Simulation summary

cubic Cu (Fm-3m), vacancy-mediated migration of beryllium, Cu-site substitutional–vacancy pair, vacancy also on the Cu site by r2SCAN (remark: this method missed its lab check on differences between solutes) → activation energy of diffusion with equilibrium vacancies 1.79 eV, activation energy of diffusion at a fixed vacancy concentration 0.63 eV
orthorhombic TiSi2 (Cmcm), vacancy-mediated migration of hafnium, on the Ti site, paired with a V_Ti, axes a < c < b, rich limits from the pure elements or spontaneous vacancy formation, competing phases ignored by r2SCAN (remark: this method missed its lab check; diffusion in real samples may be far faster) → activation energy of diffusion with equilibrium vacancies (Ti-rich) 8.30 eV, activation energy of diffusion with equilibrium vacancies (Si-rich) 6.88 eV
cubic TiC (Fm-3m), vacancy-mediated migration of cadmium, Ti sublattice, paired with V_Ti, rich limits at the elemental references or the onset of spontaneous vacancy formation, other compounds not considered by RPBE on r2SCAN geometries (remark: the same calculation in r2SCAN missed its lab check; a lower path may be missing; diffusion in real samples may be far faster) → activation energy of diffusion with equilibrium vacancies (Ti-rich) 6.00 eV, activation energy of diffusion with equilibrium vacancies (C-rich) 5.50 eV
trigonal Ni2Al3 (P-3m1), vacancy-mediated migration of iron, Ni sublattice, paired with V_Ni, rich limits at the elemental references or the onset of spontaneous vacancy formation, other compounds not considered by optB86b-vdW on r2SCAN geometries (remark: the same calculation in r2SCAN missed its lab check; the whole cell distorts, so it may depend on the cell's size; diffusion in real samples may be far faster) → activation energy of diffusion with equilibrium vacancies (Ni-rich) 4.57 eV, activation energy of diffusion with equilibrium vacancies (Al-rich) 3.02 eV
RhAl (Pm-3m), Ir migration by the vacancy mechanism, on Rh's site, paired with a vacancy of Rh, rich limits set by the pure elements or spontaneous vacancies, ignoring other compounds by optB86b-vdW on r2SCAN geometries (remark: the same calculation in r2SCAN missed its lab check; diffusion in real samples may be far faster) → activation energy of diffusion with equilibrium vacancies (Rh-rich) 5.68 eV, activation energy of diffusion with equilibrium vacancies (Al-rich) 3.95 eV
cubic W (Pm-3n), vacancy-mediated migration of potassium, W-site substitutional–vacancy pair, vacancy also on the W site by RPBE on r2SCAN geometries (remark: the same calculation in r2SCAN missed its lab check on differences between solutes) → activation energy of diffusion with equilibrium vacancies 5.02 eV, activation energy of diffusion at a fixed vacancy concentration 1.55 eV
cubic TiN (Fm-3m), vacancy-mediated migration of iridium, N sublattice, paired with V_N, rich limits at the elemental references or the onset of spontaneous vacancy formation, other compounds not considered by r2SCAN (remark: this method missed its lab check; diffusion in real samples may be far faster) → activation energy of diffusion with equilibrium vacancies (Ti-rich) 3.18 eV, activation energy of diffusion with equilibrium vacancies (N-rich) 5.40 eV
hexagonal TaN (P-6m2), vacancy-mediated migration of hafnium, Ta sublattice, paired with V_Ta, rich limits at the elemental references or the onset of spontaneous vacancy formation, other compounds not considered by PBEsol on r2SCAN geometries (remark: the same calculation in r2SCAN missed its lab check; diffusion in real samples may be far faster) → activation energy of diffusion with equilibrium vacancies (Ta-rich) 7.23 eV, activation energy of diffusion with equilibrium vacancies (N-rich) 4.56 eV
hexagonal Ta2AlC (P6_3/mmc), vacancy-mediated migration of osmium, Al-site substitutional–vacancy pair, vacancy also on the Al site by optB86b-vdW on r2SCAN geometries (remark: the same calculation in r2SCAN missed its lab check; diffusion in real samples may be far faster) → activation energy of diffusion with equilibrium vacancies (against bulk Al) 3.95 eV
hexagonal TaSi2 (P6_222), vacancy-mediated migration of tin, Si sublattice, paired with V_Si, rich limits at the elemental references or the onset of spontaneous vacancy formation, other compounds not considered by PBEsol on r2SCAN geometries (remark: the same calculation in r2SCAN missed its lab check; diffusion in real samples may be far faster) → activation energy of diffusion with equilibrium vacancies (Ta-rich) 2.03 eV, activation energy of diffusion with equilibrium vacancies (Si-rich) 2.90 eV
hexagonal WC (P-6m2), vacancy-mediated migration of rhodium, C sublattice, paired with V_C, rich limits at the elemental references or the onset of spontaneous vacancy formation, other compounds not considered by r2SCAN (remark: this method missed its lab check; an upper bound; diffusion in real samples may be far faster) → activation energy of diffusion with equilibrium vacancies (W-rich) 4.94 eV, activation energy of diffusion with equilibrium vacancies (C-rich) 5.40 eV
Ru2Al3 (I4/mmm), Cr migration by the vacancy mechanism, on Al's site, paired with a vacancy of Al, rich limits set by the pure elements or spontaneous vacancies, ignoring other compounds by RPBE on r2SCAN geometries (remark: the same calculation in r2SCAN missed its lab check; an upper bound; diffusion in real samples may be far faster) → activation energy of diffusion with equilibrium vacancies (Ru-rich) 2.34 eV, activation energy of diffusion with equilibrium vacancies (Al-rich) 3.46 eV
cubic ZrC (Fm-3m), vacancy-mediated migration of manganese, C sublattice, paired with V_C, rich limits at the elemental references or the onset of spontaneous vacancy formation, other compounds not considered by PBEsol on r2SCAN geometries (remark: the same calculation in r2SCAN missed its lab check; a lower path may be missing; diffusion in real samples may be far faster) → activation energy of diffusion with equilibrium vacancies (Zr-rich) 1.50 eV, activation energy of diffusion with equilibrium vacancies (C-rich) 2.46 eV
cubic RuAl (Pm-3m), v_Ru migration, self-diffusion, μ limits set by elemental reference phases or by vacancy formation energy reaching zero, no competing compounds included by r2SCAN (remark: this method missed its lab check; diffusion in real samples may be far faster) → activation energy of diffusion with equilibrium vacancies (Ru-rich) 3.86 eV, activation energy of diffusion with equilibrium vacancies (Al-rich) 2.43 eV
cubic NiSi2 (Fm-3m), vacancy-mediated migration of titanium, Ni sublattice, paired with V_Ni, rich limits at the elemental references or the onset of spontaneous vacancy formation, other compounds not considered by r2SCAN (remark: this method missed its lab check; an upper bound; diffusion in real samples may be far faster) → activation energy of diffusion with equilibrium vacancies (Ni-rich) 3.40 eV, activation energy of diffusion with equilibrium vacancies (Si-rich) 3.06 eV
orthorhombic ZrSi2 (Cmcm), vacancy-mediated migration of indium, Si-site substitution with a V_Si partner, c < a < b setting, rich conditions bounded by elemental references or zero vacancy formation energy, other phases neglected by optB86b-vdW on r2SCAN geometries (remark: the same calculation in r2SCAN missed its lab check; diffusion in real samples may be far faster) → activation energy of diffusion with equilibrium vacancies (Zr-rich) 1.03 eV, activation energy of diffusion with equilibrium vacancies (Si-rich) 2.04 eV
cubic OsAl (Pm-3m), vacancy-mediated migration of zirconium, Zr_Os + V_Os start, lowest-energy pair with Zr on the Al site, rich limits from the elemental phases or spontaneous vacancy formation, competing phases ignored by optB86b-vdW on r2SCAN geometries (remark: the same calculation in r2SCAN missed its lab check; an upper bound; diffusion in real samples may be far faster) → activation energy of diffusion with equilibrium vacancies (Os-rich) 4.11 eV, activation energy of diffusion with equilibrium vacancies (Al-rich) 3.37 eV
Ti2CN (I41/amd), Bi migration by the vacancy mechanism, an ordered alloy, on Ti's site, paired with a vacancy of Ti by optB86b-vdW on r2SCAN geometries (remark: the same calculation in r2SCAN missed its lab check; diffusion in real samples may be far faster) → activation energy of diffusion with equilibrium vacancies (against bulk Ti) 9.63 eV
hexagonal MoC (P-6m2), vacancy-mediated migration of indium, C sublattice, paired with V_C, rich limits at the elemental references or the onset of spontaneous vacancy formation, other compounds not considered by optB86b-vdW on r2SCAN geometries (remark: the same calculation in r2SCAN missed its lab check; an upper bound; diffusion in real samples may be far faster) → activation energy of diffusion with equilibrium vacancies (Mo-rich) 3.73 eV, activation energy of diffusion with equilibrium vacancies (C-rich) 4.18 eV
cubic Ta (Im-3m), vacancy-mediated migration of lanthanum, Ta-site substitutional–vacancy pair, vacancy also on the Ta site by optB86b-vdW on r2SCAN geometries (remark: the same calculation in r2SCAN missed its lab check on differences between solutes) → activation energy of diffusion with equilibrium vacancies 3.28 eV, activation energy of diffusion at a fixed vacancy concentration 0.09 eV
cubic Mo3Si (Pm-3n), vacancy-mediated migration of cadmium, Mo sublattice, paired with V_Mo, rich limits at the elemental references or the onset of spontaneous vacancy formation, other compounds not considered by optB86b-vdW on r2SCAN geometries (remark: the same calculation in r2SCAN missed its lab check; an upper bound; diffusion in real samples may be far faster) → activation energy of diffusion with equilibrium vacancies (Mo-rich) 3.95 eV, activation energy of diffusion with equilibrium vacancies (Si-rich) 3.54 eV